r2SCAN gives RbK₂TbV₂O₈ (01-12) in P-3m1 (outermost layer O, subsurface KO) (remark: 4f levels left out) a filled surface-state level above Ev of 0.47 eV and a mean in-plane tensile surface stress of 0.3 N/m.
r2SCAN gives BaAl(BO₃)F₂ (10-10) in P-62c (outermost layer half a plane of Ba, subsurface O) a filled surface-state level above Ev of 1.08 eV and a mean in-plane tensile surface stress of 0.1 N/m.
r2SCAN gives the (1 0 -2) surface plane of parawollastonite (CaSiO₃) (outermost layer O (out of Ca₂O), subsurface 2 Ca (out of Ca₂O) and O) a filled surface-state level above Ev of 0.31 eV, an onset of empty surface states below the bulk CB edge of 0.88 eV and a mean in-plane tensile surface stress of -1.0 N/m.
r2SCAN gives the (20-1) surface of La2SiO5 in C2/c (ending in half a plane of O over O) a filled surface-state level above Ev of 0.23 eV, an onset of empty surface states below the bulk CB edge of 0.53 eV and a mean in-plane tensile surface stress of 0.8 N/m.
r2SCAN predicts that the (0 0 1) surface plane of PbGaO(BO₃) in Pnma (outermost layer O, subsurface Pb, B, 2 O, O and 2 Ga) has a filled surface-state level above Ev of 1.68 eV and a mean in-plane tensile surface stress of -0.1 N/m.
r2SCAN gives SrHo₂S₄ (0 0 1) in Pnma (outermost layer S, subsurface S and Sr) (remark: 4f levels left out) a filled surface-state level above Ev of 0.11 eV and a mean in-plane tensile surface stress of 0.5 N/m.
r2SCAN predicts that Sr(SCN)₂ (1 0 0) in C2/c (outermost layer S, subsurface C) has a filled surface-state level above Ev of 0.20 eV and a mean in-plane tensile surface stress of 0.6 N/m.
r2SCAN gives Mg₂SnGeN₄ (1 1 0) in Pmn2₁ (outermost layer GeN, subsurface MgN) a filled surface-state level above Ev of 0.40 eV and a mean in-plane tensile surface stress of -0.3 N/m.
r2SCAN gives β-Mg₂P₂O₇ (1 1 -1) (outermost layer half a plane of O, subsurface half a plane of O and P) a filled surface-state level above Ev of 1.30 eV, an onset of empty surface states below the bulk CB edge of 0.25 eV and a mean in-plane tensile surface stress of 2.0 N/m.
r2SCAN predicts that SrCu₂(SeO₃)₂Cl₂ (1 0 1) in P2₁ (outermost layer CuCl, subsurface SeO) has a filled surface-state level above Ev of 0.12 eV and a mean in-plane tensile surface stress of -0.2 N/m.
r2SCAN gives Ba₂MgB₂S₆ (2 0 -1) in C2/m (outermost layer S, subsurface B) a filled surface-state level above Ev of 0.75 eV and a mean in-plane tensile surface stress of -0.7 N/m.
r2SCAN+rVV10 predicts that borcarite Ca₄Mg[B₄O₆(OH)₆](CO₃)₂ (1 1 0) (outermost layer O, subsurface H) has a filled surface-state level above Ev of 0.59 eV, an onset of empty surface states below the bulk CB edge of 0.48 eV and a mean in-plane tensile surface stress of 0.5 N/m.
r2SCAN gives 6H-Ba₃InRu₂O₉ (0001) (outermost layer half a plane of In, subsurface 3 O) a filled surface-state level above Ev of 0.11 eV and a mean in-plane tensile surface stress of 0.8 N/m.
r2SCAN+U predicts that ZnFeAlO₄ (0 0 1) in Imma (outermost layer half a plane of Al₂O₄, subsurface Zn) has a filled surface-state level above Ev of 0.76 eV and a mean in-plane tensile surface stress of 1.9 N/m.
r2SCAN+rVV10 predicts that SrAl₂SiS₆ (0 2 1) in C2/c (outermost layer Al, subsurface AlS₄) has a filled surface-state level above Ev of 0.42 eV and a mean in-plane tensile surface stress of 0.4 N/m.
r2SCAN gives the (11-20) surface of SrZnPdF6 in P312 (ending in F over F and F) a filled surface-state level above Ev of 0.60 eV and a mean in-plane tensile surface stress of 1.1 N/m.
r2SCAN gives the (11-20) surface of Ca(OH)Cl in P63mc (ending in Ca(OH)Cl over Ca(OH)Cl) a filled surface-state level above Ev of 0.35 eV, an onset of empty surface states below the bulk CB edge of 0.35 eV and a mean in-plane tensile surface stress of 0.2 N/m.
r2SCAN+rVV10 predicts that the (001) surface of Sr3SnS4 in I4/mmm (ending in SrSnS2 over Sr2S2 and, on the other side, ending in Sr2S2 over SrSnS2) has a filled surface-state level above Ev of 0.25 eV and a mean tensile surface stress averaged over in-plane directions of 0.7 N/m.
r2SCAN gives the (101) surface of MgGeP2 in I-42d (ending in half a plane of P over Mg) a filled surface-state level above Ev of 0.24 eV, an onset of empty surface states below the bulk CB edge of 0.59 eV and a mean in-plane tensile surface stress of 2.5 N/m.
r2SCAN predicts that NaCaAsO₄ (1 1 0) in Pnma (outermost layer 2 O, subsurface AsO) has a filled surface-state level above Ev of 1.60 eV, an onset of empty surface states below the bulk CB edge of 0.18 eV and a mean in-plane tensile surface stress of -0.6 N/m.
r2SCAN gives Ba₂Ga₂SiO₇ (0 0 1) in P2₁ (outermost layer BaO, subsurface GaO) a filled surface-state level above Ev of 0.50 eV, an onset of empty surface states below the bulk CB edge of 0.16 eV and a mean in-plane tensile surface stress of 0.1 N/m.
r2SCAN predicts that Cs₂CuF₆ (1 0 0) in I4/mmm (outermost layer 2 F, subsurface Cs₂CuF₂) has a filled surface-state level above Ev of 0.11 eV and a mean in-plane tensile surface stress of 0.1 N/m.
r2SCAN predicts that the (1 0 0) surface plane of banalsite (Na₂BaAl₄Si₄O₁₆) in Iba2 (outermost layer O (out of AlO₃), subsurface Si, AlO₂ (out of AlO₃) and 2 O) has a filled surface-state level above Ev of 1.68 eV and a mean in-plane tensile surface stress of -1.4 N/m.
r2SCAN+U gives Ca₂CrSbO₆ (1 0 -1) in P2₁/c (outermost layer 2 O, subsurface O) a filled surface-state level above Ev of 0.37 eV, an onset of empty surface states below the bulk CB edge of 0.66 eV and a mean in-plane tensile surface stress of 1.9 N/m.
r2SCAN gives the (100) surface of CaMnSn in P4/nmm (ending in CaMnSn over CaMnSn) a filled surface-state level above Ev of 0.16 eV and a mean in-plane tensile surface stress of 0.2 N/m.
r2SCAN gives the (013) surface of La3CuO2S3 in Pnma (ending in O over CuO) a filled surface-state level above Ev of 0.26 eV and a mean in-plane tensile surface stress of 1.4 N/m.
r2SCAN+U gives the (10-1) surface of Ca2CoSbO6 in P21/c (ending in 2 O over O) a filled surface-state level above Ev of 0.24 eV, an onset of empty surface states below the bulk CB edge of 0.25 eV and a mean in-plane tensile surface stress of 2.1 N/m.
r2SCAN predicts that the (331) surface of cubic BaF2 in Fm-3m (ending in F over Ba) has a filled surface-state level above Ev of 0.27 eV and a mean in-plane tensile surface stress of 0.4 N/m.
r2SCAN gives BiCuSF₂ (1 0 0) in Cmcm (outermost layer BiCuSF₂, subsurface BiCuSF₂) a filled surface-state level above Ev of 0.31 eV and a mean in-plane tensile surface stress of 0.2 N/m.
r2SCAN+U predicts that Ba₆Ni₅O₁₅ (01-12) in R32 (outermost layer O (out of BaO), subsurface O, Ni, O, 2 Ba (out of Ba₂O) and 2 O) has a filled surface-state level above Ev of 0.24 eV, an onset of empty surface states below the bulk CB edge of 0.60 eV and a mean in-plane tensile surface stress of 0.8 N/m.
r2SCAN+rVV10 predicts that the (-111) surface of C12H36AgBiI12N4 in P-1 (ending in H (out of C2NH) over half a plane of C2H6I2, H, H, HI, C2N (out of C2NH) and C) has a filled surface-state level above Ev of 0.13 eV and a mean in-plane tensile surface stress of 0.0 N/m.
r2SCAN+U predicts that β-MnB₄O₇ (1 0 0) (outermost layer O, subsurface B) has a filled surface-state level above Ev of 0.63 eV and a mean in-plane tensile surface stress of 2.3 N/m.